Computed values

crystal & system & theory & remark & N-In bond length of the newly formed bond in the product [angstrom] & length of the newly formed N-N bond in the product [angstrom] \\
\hline
clean InN(10-10) & reaction NH2N(CH3)2(g) → NH2* + N(CH3)2* (dissociative adsorption; NH2 goes to the In atom and N(CH3)2 to the N atom) at two bonded surface atoms (bare In and bare N), 1.61 nm² cell & r2SCAN+rVV10 & a carrier lies partly on the slab's underside & 2.23 & 1.45 \\